DFT results

linear response in PBEsol gives Li$_{5}$Ag [C2/m] an electron-phonon coupling constant λ of 0.39.
G₀W₀@r2SCAN gives ZrInSn [Cmcm] a G0W0 electron lifetime at 2 eV of 9.3 fs, a G0W0 electron inelastic mean free path at 2 eV of 3.3 nm, a G0W0 electron inelastic mean free path at 5 eV of 1.2 nm, a G0W0 hole lifetime at 2 eV of 7.6 fs and a hot-hole inelastic mean free path λ$_{h}$ at 2 eV from one-shot GW of 4.1 nm.
DFT (r2SCAN) gives Cr$_{2}$Ga [I4/mmm] an enthalpy of formation of -0.08 eV/atom.
Ziman's formula (on r2SCAN's electron-phonon coupling, with PBEsol's spin-orbit correction) predicts that Hf$_{4}$AlP [I422] has a temperature coefficient of the phonon-limited resistivity at 300 K of 0.360 % per K.
DFT (r2SCAN) gives SnSb$_{2}$Te$_{3}$ [P3m1] an enthalpy of formation of -0.15 eV/atom.
DFT (r2SCAN) gives VTcAl [P-3m1] a cell volume per atom of 13.9 Å3/atom.
DFT (r2SCAN) predicts that Ca$_{2}$MnZn$_{2}$As$_{2}$O$_{2}$ [I4/mmm] has a cell volume per atom of 16.4 Å3/atom.
the Boltzmann equation for a metal (r2SCAN, scaled by Ziman's formula, with PBEsol's spin-orbit correction) gives LiOsGe$_{4}$ [I4/mcm] a phonon contribution to the resistivity at 77 K from Ziman's formula with the r2SCAN functional and any spin-orbit coupling (SOC) correction of 10.64 micro-ohm cm.
DFT (r2SCAN) gives Sc$_{2}$MgGe$_{2}$ [P4/mbm] a bulk modulus B$_{0}$ of 86 GPa.
hybrid DFT (HSE06) predicts that MgCr2V2Se8 [Imm2] has a calculated direct band gap of 0.58 eV.
DFT (r2SCAN) predicts that Ca2LaRuO6 [P21] has an enthalpy of formation of -2.72 eV/atom.
strained cells' stresses (r2SCAN) gives tristrontium aluminate [C2/c] (temperature: 900, bands: hse06, carriers: electrons, doping: 19) a longitudinal modulus C$_{L}$ as entered in AMSET of 122 GPa.
DFT (r2SCAN) gives the (0001) facet of rhombohedral lanthanum oxyfluoride a surface energy σ of 0.42 J m⁻².
DFT (r2SCAN) gives the (0 0 1) facet of Ba$_{4}$ZrNb$_{9}$O$_{18}$ [I4/mmm] a surface energy σ of 1.13 J m⁻².
DFT (r2SCAN) gives Os8Ir [I4/mmm] a volumetric mass density of 21.49 g/cm3, an energy relative to competing phases of 702 meV per atom and an E$_{coh}$ per atom of 7.31 eV/atom.
hybrid DFT (HSE06) gives Na$_{5}$SiAs$_{3}$ [P2$_{1}$/c] a net spin moment of 0.00 μB/atom.
DFT (r2SCAN) gives Tb$_{2}$Mg$_{3}$Ni$_{2}$ [Cmmm] a G-modulus of 25 GPa and a modulus of elasticity in tension of 64 GPa.
DFT (r2SCAN) gives Ag$_{2}$SnTe$_{2}$S [Cmc2$_{1}$] a calculated energy gap of 0.15 eV.
DFT (r2SCAN) predicts that Au4GeO4 [P42/n] has a bulk modulus B$_{0}$ of 85 GPa.
r2SCAN, intrinsic part, bands filled at 300 K predicts that ZrSb2H [R3m] has a SHC for spin along the spin-current direction (r2SCAN) of 31 ħ/e S/cm and a spin Hall conductivity σ$_{SH}$ from the r2SCAN meta-GGA of -22 ħ/e S/cm.
DFT (r2SCAN) predicts that Mg3Nb6O11 [P-3m1] has a calculated energy gap of 0.50 eV.
AMSET (on r2SCAN's bands) predicts that Ge$_{4}$SiSe$_{6}$ [Cc] has a μ$_{e}$ in the photodiode of 9.4 cm²/(V s) and a μ$_{p}$ in the photodiode of 9.9 cm²/(V s).
hybrid DFT (HSE06) predicts that 8H-barium manganite [P6$_{3}$/mmc] (remark: without scattering by spins) has a lattice thermal conductivity κ$_{a}$ at 300 K (Boltzmann transport, HSE06 hybrid functional) of 3.36 W/(m·K), a HSE06 phonon thermal conductivity in the b direction at 300 K from Boltzmann transport theory of 3.36 W/(m·K), a BTE-predicted c-direction phonon thermal conductivity κ$_{ph}$ at 300 K in HSE06 of 4.39 W/(m·K), a direction-averaged LTC in the isotopically pure limit at 300 K (phonon BTE at the HSE06 level) of 3.75 W/(m·K) and a HSE06 BTE lattice thermal conductivity κ$_{L}$ in the best-conducting direction at 300 K of 4.39 W/(m·K).
DFT (r2SCAN) gives Rb$_{2}$CdSnO$_{4}$ [I-4] a cell volume per atom of 19.4 Å3/atom.
hybrid DFT (HSE06) gives KSc(CO$_{3}$)$_{2}$ [R-3] a calculated energy gap of 5.80 eV.
hybrid DFT (HSE06) gives AgHg2AlSe4 [I-42m] a cell volume per atom of 27.1 Å3/atom.
hybrid DFT (HSE06) gives La$_{3}$Sc$_{5}$O$_{12}$ [Ia-3d] a calculated energy gap of 5.22 eV.
DFT (r2SCAN) gives the (1 1 1) facet of Pr$_{2}$O$_{2}$(CO$_{3}$) [Fmm2] a surface energy σ of 0.91 J m⁻².
DFT (r2SCAN) gives Lu$_{5}$Ge$_{3}$ [P6$_{3}$/mcm] a calculated energy gap of 0.00 eV.
r2SCAN+U+rVV10 predicts that copper monofluorophosphate [P-1] has a bulk modulus B$_{0}$ of 40 GPa.
r2SCAN+U predicts that MgV4O10 [P-1] has a bulk modulus B$_{0}$ of 73 GPa.
hybrid DFT (HSE06) gives Li$_{5}$BiS$_{4}$ [Immm] a cell volume per atom of 18.9 Å3/atom.